First-principles data

crystal, case, theory, remark, "BE (positive if bound) vs. 2 separate interstitial F 3.7 Å into a-Al2O3, E_F set at the a-InGaZn4O7 VBM [eV]", "binding energy of 2 F atoms relative to separate interstitials 3.7 Å into amorphous Al2O3 (positive if bound), Fermi level in the middle of the amorphous InGaZn4O7 band gap [eV]", "energy gained by binding 2 separate interstitial F atoms from 3.7 Å into a-Al2O3 (positive if bound), E_F at the bottom of the a-InGaZn4O7 conduction band [eV]"
oxygen vacancy with 2 incorporated fluorine atoms near the interface of amorphous Al2O3 on amorphous InGaZn4O7, at a depth of 0.7 Å in amorphous Al2O3 from interface 1, r²SCAN, one site in one model; includes a wider rearrangement of the stack; a lower structure may be missing; not checked against measurements, 1.95, 1.95, 1.95